DFT results

* Si, interstitial Cu, uncharged, spin moment 1 μ_B per defect, 1e20 defects per cm³: HSE06 (partly with r²SCAN force constants) + T-matrix and Boltzmann transport (remark: the same calculation in r2SCAN missed its lab check; leaves out scattering by the defect's spin or reorientation) average phonon-defect scattering rate at 1 THz 0.30 ns⁻¹, average phonon-defect scattering rate at 1.5 THz 4.7 ns⁻¹, average phonon-defect scattering rate at 2 THz 450 ns⁻¹, average phonon-defect scattering rate at 3 THz 28 ns⁻¹, average phonon-defect scattering rate at 4 THz 57 ns⁻¹, average phonon-defect scattering rate at 6 THz 72 ns⁻¹